Simulation summary

hybrid DFT (HSE06) gives Ba9Hf7O21(OH)4 [P1, no. 1] a cell volume per atom of 14.1 A^3/atom.

DFT (r2SCAN) predicts that SrPt3Al4 [P4/mmm] (no spin) has a K0 of 110 GPa.

r2SCAN+rVV10 predicts that LiAu3S2 [Ibam, no. 72] has a shear modulus G of 6 GPa and a Young's modulus of 17 GPa.

DFT (PBE) gives VMnFeSi [F-43m] a shear modulus G of 145 GPa and a Young's modulus of 365 GPa.

r2SCAN+rVV10 predicts that IrTeBr [P-3m1, no. 164] has a magnetization M of 0.00 μ_B/atom.

r2SCAN+rVV10 predicts that Ca2Pb [Pnma, no. 62] has a K0 of 31 GPa.

DFT (PBE) predicts that LiCrSe2 [P-3m1, no. 164] has a maximum local magnetic moment of 2.84 μ_B, a Js of 0.47 T and a lowest energy among non-FM spin configurations, referenced to FM of 1 meV per magnetic atom.

DFT (PBE) predicts that KAgSe [I4_1/amd, no. 141] has a magnetization M of 0.00 μ_B/atom.

hybrid DFT (HSE06) gives MgAlSiN3 [P2_1, no. 4] a calculated VBM–CBM gap of 5.56 eV.

DFT (r2SCAN) predicts that KBaOs2O6 [Fm-3m] has a shear modulus G of 103 GPa and a Young's modulus of 265 GPa.

HSEsol predicts that γ-GeTe [Pnma, no. 62] has a magnetization M of 0.00 μ_B/atom.

DFT (r2SCAN) predicts that Cs3(B12H12)Br [R-3m, no. 166] has a ρ of 2.74 g/cc, a formation energy with respect to competing phases of -7 meV/atom and a cohesive energy of 4.32 eV/atom.

DFT (PBE) predicts that LiNiSi2 [Cmcm] has a formation energy from the elements of -0.41 eV/atom.

hybrid DFT (HSE06) predicts that LaLuOSe2 [P2_1/m, no. 11] has a calculated Eg^dir of 2.66 eV.

r2SCAN+rVV10 gives Th(PO4)Cl [P2_1/c, no. 14] a magnetization M of 0.00 μ_B/atom.

DFT (r2SCAN) predicts that Mn4CoRhGe4 [Pmm2, no. 25] has a cell volume per atom of 14.9 A^3/atom.

r2SCAN+U gives CrWCl6 [P-31m, no. 162] a maximum local magnetic moment of 2.67 μ_B and a Js of 0.00 T.

hybrid DFT (HSE06) gives alpha-Ca(BH4)2 [Fddd, no. 70] a cell volume per atom of 9.7 A^3/atom.

DFT (r2SCAN) predicts that ZnIrF7 [P-1, no. 2] has a ρ of 4.68 g/cc, a formation energy with respect to competing phases of 31 meV/atom and a cohesive energy of 3.57 eV/atom.

r2SCAN+rVV10 predicts that C8N4S2 [Imm2, no. 44] has a formation energy from the elements of 0.59 eV/atom.

DFT (r2SCAN) gives LuMn2P2 [I4/mmm, no. 139] a calculated VBM–CBM gap of 0.00 eV.

r2SCAN+rVV10 gives Tl2Cd3Se4 [Ibam, no. 72] a cell volume per atom of 28.3 A^3/atom.

DFT (PBE) predicts that elpasolite K2NaTiF6 has a ρ of 2.82 g/cc, a formation energy with respect to competing phases of -22 meV/atom and a cohesive energy of 4.56 eV/atom.

DFT (r2SCAN) gives Mg2ScOsO6 [R3] a ρ of 5.82 g/cc and a cohesive energy of 5.80 eV/atom.

DFT (r2SCAN) predicts that Na2PtAs2 [Cmcm, no. 63] has a ρ of 5.79 g/cc, a cohesive energy of 3.24 eV/atom and a density of states at the Fermi level of 0.238 per eV per atom.

DFT (r2SCAN) gives LiNi3 [P6_3/mmc, no. 194] a ρ of 7.19 g/cc, a cohesive energy of 3.80 eV/atom and a density of states at the Fermi level of 0.616 per eV per atom.

DFT (PBE) gives rhombohedral perovskite HgTiO3 [R-3c, no. 167] a shear modulus G of 76 GPa and a Young's modulus of 201 GPa.

HSEsol predicts that TlBaAsO4 [P2_12_12_1, no. 19] has a magnetization M of 0.00 μ_B/atom.

r2SCAN+U gives LiMnFe2O4 [P-1] a magnetization M of 0.50 μ_B/atom.

DFT (PBE) gives CsCl-type TbZn a formation energy from the elements of -0.34 eV/atom.

DFT (r2SCAN) gives PbZn3Ga2O8 [C2/m, no. 12] a formation energy from the elements of -1.64 eV/atom.

DFT (r2SCAN) predicts that CaThOs4P4 [P4/mmm, no. 123] has a cell volume per atom of 16.6 A^3/atom.